## gaseous RhI3
ωB97M-V//PBE0-D3(BJ) results
spin multiplicity of the ground state: 1